Computed values

formula, system, theory, remark, result
wurtzite ZnO with Li on 4.17% of the cation sites and B on 4.17% of the cation sites, "stress-free, one quasi-random Zn44Li2B2O48 cell", LDA, not checked against measurements, a 3.151 angstrom; c-axis lattice constant 5.098 angstrom
rutile-structured TiO₂ with Ti-site co-substitution of 4 Al and 4 Sb per 8-f.u. supercell, "most favorable arrangement found, cell and ions relaxed, space group P-421m, axes referred to ideal rutile, a ≤ b", LDA, not checked against measurements, lattice constant a 4.511 angstrom; lattice parameter b 4.511 angstrom; c lattice parameter 2.974 angstrom; formula-unit volume 30.26 Å³
wurtzite GaN with Gd on 16.7% of the cation sites, "stress-free, one quasi-random Ga40Gd8N48 cell", LDA, not checked against measurements, a 3.262 angstrom; c-axis lattice constant 5.223 angstrom
RP-phase Sr₂TiO₄, "(001) film clamped to the lattice of SrMoO3, space group Fmm2, the ideal Ruddlesden-Popper cell's axes a ≤ b", PBEsol, not checked against measurements; its symmetry isn't settled, lattice constant a 3.951 angstrom; lattice parameter b 3.951 angstrom; c lattice parameter 12.331 angstrom; formula-unit volume 96.25 Å³; avg. ∠M–X–M (X = anion linking MX₆ octahedra) 178.3 °
layered hexagonal (held flat) Al0.83Sc0.17N with Lu on 4.17% of the cation sites, "stress-free, one quasi-random Al38Sc8Lu2N48 cell", r2SCAN+rVV10, not checked against measurements, a 3.383 angstrom; c-axis lattice constant 4.259 angstrom
a (100) superlattice of rutile TiO2 and HfO2, "1 and 3 cation planes in turn, stress-free, space group P2, the ideal rutile cell's axes", r2SCAN+rVV10, not checked against measurements, "lattice constant a 4.759 angstrom; lattice parameter b 4.757 angstrom; c lattice parameter 3.182 angstrom; formula-unit volume 36.01 Å³; maximum absolute deviation of the lattice angles α, β, γ from 90° 0.8 °"
"(Ca, Si)-codoped w-Al₀.₇₅Sc₀.₂₅N with Ca on 4.17% and Si on 4.17% of cation sites", "fully relaxed, single Al₃₂Sc₁₂Si₂Ca₂N₄₈ SQS", HSE06, not checked against measurements, a 3.241 angstrom; c-axis lattice constant 5.018 angstrom
oxygen-deficient Mg-doped rutile TiO₂ (1 Ti-site Mg and 1 O vacancy in 8 f.u.), "most stable configuration found, (101)-oriented film pseudomorphic on IrO₂, P1 symmetry, axes of the ideal rutile cell", r2SCAN+rVV10, not checked against measurements; for one orientation of the dopants, "lattice constant a 4.631 angstrom; lattice parameter b 4.474 angstrom; c lattice parameter 2.995 angstrom; formula-unit volume 31.01 Å³; maximum absolute deviation of the lattice angles α, β, γ from 90° 1.4 °"
zinc blende GaN doped with 8.33% In on the cation sites, "fully relaxed, single Ga₄₄In₄N₄₈ SQS", r2SCAN, not checked against measurements, a 4.540 angstrom
layered hexagonal (held flat) Al0.67Sc0.33N with Mg on 8.33% of the cation sites and Hf on 8.33% of the cation sites, "stress-free, one quasi-random Al24Sc16Hf4Mg4N48 cell", LDA, not checked against measurements, a 3.463 angstrom; c-axis lattice constant 4.301 angstrom
"cation–anion codoped Pca2₁ ZrO₂ (Sc on 6.25% of cation sites, F on 3.12% of anion sites)", "fully relaxed, single Zr₃₀Sc₂O₆₂F₂ SQS", r2SCAN+rVV10, not checked against measurements, a 5.267 angstrom; lattice constant b 5.058 angstrom; c-axis lattice constant 5.087 angstrom
wurtzite ZnO containing 16.7 at.% beryllium relative to total cations, "fully relaxed, single Zn₄₀Be₈O₄₈ SQS", HSE06, not checked against measurements, a 3.152 angstrom; c-axis lattice constant 5.070 angstrom